First-principles data

Formula & Space group & Method & Enthalpy of formation [eV per atom] \\
\hline
Ni5GaP & P4/mmm & DFT-r2SCAN & -0.45 \\
AlB2-type HoB$_{2}$ & - & DFT-r2SCAN & -0.69 \\
WCoTeO$_{6}$ & P2$_{1}$2$_{1}$2, No. 18 & r2SCAN+U+rVV10 & -1.64 \\
C6H16Cl2N12O & Cmc21 & r2SCAN+rVV10 & -0.40 \\
AcAsS3 & Pna21 & r2SCAN+rVV10 & -1.40 \\
InAu$_{6}$Ag$_{5}$ & Immm, No. 71 & DFT-r2SCAN & -0.10 \\
C10H11Cl2N3Pd & P-1 & r2SCAN+rVV10 & -0.13 \\
ZrThBa$_{2}$S$_{6}$ & P2$_{1}$/c, No. 14 & r2SCAN+rVV10 & -2.26 \\
LiTiIrSi & F-43m & DFT-r2SCAN & -0.92 \\
Ru$_{3}$La$_{2}$ & Cmce, No. 64 & DFT-r2SCAN & -0.18 \\
Ag$_{2}$SrTeSe & P3m1, No. 156 & r2SCAN+rVV10 & -0.92 \\
AgPt$_{6}$W & P4/mmm, No. 123 & DFT-r2SCAN & -0.20 \\
ScIr4Ge2 & P42/mnm & DFT-r2SCAN & -0.47 \\
PtSc$_{4}$Ge$_{3}$ & Pmm2, No. 25 & DFT-r2SCAN & -0.99 \\
NpFe4P12 & Im-3 & DFT-r2SCAN & -0.57 \\
HgGd$_{2}$O$_{4}$ & C2/m, No. 12 & DFT-r2SCAN & -2.81 \\